We ran r2SCAN+rVV10 and PBEsol+U on Zr₃Mn₂Se₈ [C2/m, #12] and found that its strongest infrared line is 123 cm-1, its strongest infrared line's intensity is 1550 km/mol, its total infrared intensity is 6637 km/mol and its highest polar longitudinal frequency is 261 cm-1. When Co₃FeP₄O₁₆ [Pm, #6] is calculated with r2SCAN+U and HSE06, the strongest infrared line is 1001 cm-1, the strongest infrared line's intensity is 3983 km/mol, the total infrared intensity is 29581 km/mol and the highest polar longitudinal frequency is 1233 cm-1.